[B3LYP] Hf1 O4 Sn2 in P4_2/mbc, no. 135: lowest optical phonon at the zone centre (negative if imaginary) = 56.58 cm⁻¹
[HSE06] Ca1 Cu1 Ru1 Si2 in I-4m2, no. 119: calculated band gap = 0.00 eV